Simulation summary

DFT (r2SCAN) gives the (100) IrCo<sub>5</sub>Ni surface [I4mm] (3.8 Å film) an E<sub>vac</sub> − E<sub>F</sub> of 4.38 eV.